Computed values

Np2N3 [Ia-3] / r²SCAN / occupation n_6d per Np atom 1.7 / mean energy of the filled neptunium 6d states measured from the Fermi level -3.69 eV / occupation n_5f per Np atom 3.8 / mean energy of the filled neptunium 5f states measured from the Fermi level -1.37 eV / occupation n_2p per N atom 3.7 / mean energy of the filled nitrogen 2p states measured from the Fermi level -3.22 eV
PuCe3K3Se8 [R-3m] / r²SCAN+rVV10 / occupation n_5f per Pu atom 5.1 / mean energy of the filled plutonium 5f states measured from the Fermi level -1.25 eV / occupation n_4p per Se atom 4.7 / mean energy of the filled selenium 4p states measured from the Fermi level -2.28 eV